Computed values

Ag3AsSe4 (space group Pmn21) / DD-RSH-CAM with spin-orbit coupling / calculated band gap: 1.09 eV
CdZn2O3 (space group Cc) / r2SCAN / lattice thermal conductivity in its best direction at 300 K by the Boltzmann equation in r2SCAN: 11.01 W/(m K)
AgGa2AsSe2 (space group No. 119) / r²SCAN's bands fitted to HSE06's (with spin-orbit coupling) / band gap of the bands used, in HSE06 with spin-orbit coupling: 0.77 eV
2H-AgFeO2 (space group P63/mmc), temperature: 300, mass of: Ag, mass: 63.5 / Boltzmann equation in r²SCAN+U, with Ag's mass set to 63.5 / mean width of the phonons, as a share of their frequency, at 300 K by the Boltzmann equation in r2SCAN+U, with one element's mass changed: 1.70 % / share of the lattice thermal conductivity that is tunnelling between modes at 300 K by the Boltzmann equation in r2SCAN+U, with one element's mass changed: 0.95 % / share of the heat-carrying phonons' scattering that is by four-phonon collisions at 300 K by the Boltzmann equation in r2SCAN+U, with one element's mass changed: 14.1 % / free path beyond which half of the heat is carried at 300 K by the Boltzmann equation in r2SCAN+U, with one element's mass changed: 52.3 nm
stillwellite-type LaSiBO5 (space group No. 144) / r²SCANh / calculated band gap: 6.67 eV
MgTi5O11 (space group No. 62) / r2SCAN / density: 3.72 g/cm³ / energy above competing phases: 65 meV/atom / cohesive energy: 6.55 eV/atom
hexagonal tungsten silicide / r2SCAN / formation energy: -0.24 eV per atom; vs measured: WSi2 (I4/mmm): formation enthalpy -91.8 kJ/mol
Sc2AsSe (space group No. 166) / r2SCAN / formation energy: -1.76 eV per atom
TlNiAsO4 (space group No. 148) / harmonic phonons (r²SCAN, with PBEsol+U's Born charges) / lowest optical phonon at Γ (negative if imaginary) by r2SCAN: 40 cm⁻¹ / highest phonon at Γ without the LO shift by r2SCAN: 854 cm⁻¹ / lowest phonon among the waves that double the cell (negative if imaginary) by r2SCAN: 10 cm⁻¹ / most imaginary phonon (negative, or 0 if there is none) by r2SCAN: 0 cm⁻¹ / top of the phonon spectrum by r2SCAN: 862 cm⁻¹ / mean phonon frequency by r2SCAN: 338 cm⁻¹
ditin trioxide (space group No. 14) / HSE06 / calculated least direct gap: 2.65 eV / density: 6.18 g/cm³ / energy above competing phases: 10 meV/atom
Sc2Ti2O7 (space group No. 227) / G₀W₀@r²SCAN / complexity factor of the electrons by G0W0: 0.9 / electron mass by G0W0, in the lightest direction: 1.34 mₑ / electron mass by G0W0, in the heaviest direction: 1.34 mₑ / assured complexity factor of the electrons by G0W0: 0.9 / assured density-of-states mass of the electrons by G0W0: 1.24 mₑ
YThN2 (space group No. 166) / the Boltzmann equation for a metal (r²SCAN, scaled by Ziman's formula, with PBEsol's spin-orbit correction) / phonon-limited resistivity at 77 K by Ziman's formula in r2SCAN, with any correction for spin-orbit coupling: 3.25 μΩ cm
orthorhombic perovskite praseodymium indate / DD-RSH-CAM (remark: 4f levels left out) / calculated excess of the least direct gap over the band gap by DD-RSH-CAM: 0.00 eV
GaAlN2 (space group No. 33) / r²SCAN+rVV10 / shear modulus: 122 GPa / Young's modulus: 306 GPa
Sc3PbC (space group No. 221) / r²SCAN+rVV10 / density: 6.31 g/cm³ / energy above competing phases: -55 meV/atom / cohesive energy: 5.53 eV/atom / states at Fermi level: 0.51 per eV per atom
molybdenum nickel boride (space group No. 71) / G₀W₀@r²SCAN / lifetime of electrons at 2 eV by G0W0: 6.9 fs / inelastic mean free path of electrons at 2 eV by G0W0: 2.6 nm / inelastic mean free path of electrons at 5 eV by G0W0: 0.8 nm / lifetime of holes at 2 eV by G0W0: 7.4 fs / inelastic mean free path of holes at 2 eV by G0W0: 1.9 nm
ScZnIn (space group P-62m) / r2SCAN / volume: 19.7 Å³ per atom
PdTe5 (space group No. 10) / r²SCAN+rVV10 / volume: 28.6 Å³ per atom
Al4SnSb2Se (space group No. 121) / AMSET without the carriers' screening of phonons (r²SCAN's bands fitted to HSE06's, with spin-orbit coupling) / share of polar phonons in the pure crystal's scattering of holes at 600 K: 86 % / ratio of the best axis's peak power factor with holes at 600 K by AMSET to the worst axis's at that doping: 1.6 / peak power factor with holes at 600 K by AMSET along the best axis: 46.3 μW/(cm K²) / conductivity with 10¹⁹ holes per cm³ at 600 K by AMSET: 46 S/cm / mobility with 10¹⁹ holes per cm³ at 600 K by AMSET: 29 cm²/(V s)
MnP-type molybdenum monoarsenide / r2SCAN / density: 8.72 g/cm³ / energy above competing phases: 44 meV/atom / cohesive energy: 4.52 eV/atom / states at Fermi level: 0.51 per eV per atom
gurimite (barium orthovanadate) / r²SCAN+rVV10 / bulk modulus: 84 GPa
hawleyite (cadmium(II) sulfide) / r²SCAN+rVV10 / lattice thermal conductivity along a at 300 K by the Boltzmann equation in r2SCAN: 12.83 W/(m K) / lattice thermal conductivity along b at 300 K by the Boltzmann equation in r2SCAN: 12.83 W/(m K) / lattice thermal conductivity along c at 300 K by the Boltzmann equation in r2SCAN: 12.83 W/(m K) / free path beyond which half of the heat is carried at 300 K by the Boltzmann equation in r2SCAN: 140.6 nm / mean lattice thermal conductivity with one isotope of each element at 300 K by the Boltzmann equation in r2SCAN: 13.51 W/(m K) / share of the heat-carrying phonons' scattering that is by four-phonon collisions at 300 K by the Boltzmann equation in r2SCAN: 34.9 %; vs measured: CdS (greenockite, P63mc): thermal conductivity 14 W/(m K) (in the basal plane); CdS (phase not stated): thermal conductivity 20 W/(m K) (along c, 300 K, impurities at least 1e16 cm-3)
Sc2MoO6 (space group No. 150) / r²SCAN+rVV10 / shear modulus: 70 GPa / Young's modulus: 186 GPa
LaAsP (space group P21/c) / r²SCAN+rVV10 / volume: 23.9 Å³ per atom